crystal & system & functional & remark & net Rh loading per cycle at T = 300 °C [atoms/nm²] \\
\hline
Rh growth on Rh(111) by thermal ALD with sequential exposures to Rh(hexafluoroacetylacetonate)(CO)$_2$ and Al(CH$_3$)$_3$ & doses: 10 Pa for 2 s then 100 Pa for 10 s, with 5 s purges, hfac: hexafluoroacetylacetonate & a mean-field microkinetic model on optB88-vdW//rev-vdW-DF2 (worse than guessing on published processes) & this model missed its lab check; the model has no sink for the precursor's carbon, so any that stays limits growth; saturation is unsure, as dense layers rebuild the surface; no growth of Rh, with solid AlF3 favoured; that may be false, as this functional puts deposition too far uphill; the co-reactant alone keeps depositing its own metal; not yet steady & 0.015 \\